cubic diindium trioxide, H in an interstitial position (H_{i}) | the study of a defect in HSE06 (with r2SCAN's lattice and size correction) | formation energy of interstitial H⁺ at the valence-band top, from H2 gas, by HSE06: -1.90 eV
BiCd2AlO6 (R3), interstitial H | the study of a defect in HSE06 (with r2SCAN+rVV10's lattice and size correction) | formation energy of interstitial H⁺ at the valence-band top, from H2 gas, by HSE06: -2.19 eV